K4HF3 (Pm-3m, No. 221) by DFT-PBEsol -> atomic volume 19.2 Å³ per atom